DFT results

* a Si dangling bond (backed by three N) with Sb in place of the Si near the interface of SiO2 on Si3N4, 2.0 Å into the amorphous Si3N4 from interface 1: HISS (remark: one site in one model; the glass itself may hold the carrier; the defect moves or rebonds away from this site; the same calculation in HSE06 missed its lab check) (0/-2) charge transition level above the VBM of amorphous Si3N4 4.36 eV